Simulation summary

PbSn₂ZnS₄ in Cm, no. 8, +1.5% (100) biaxial strain by PBEsol → volume 24 Å³ per atom